Simulation summary

We ran rev-vdW-DF2 on NH₂NH adsorbed on the (110) face of molybdenum already covered with 2.3 cyclopentadienyl ligands per square nanometer (periodic surface cell of 1.75 square nanometres) and found that its nearest surface Mo distance from adsorbate N is 2.15 Å, its intramolecular N–H bond length of the adsorbed species is 1.03 Å and its N–N bond length in the adsorbate is 1.46 Å.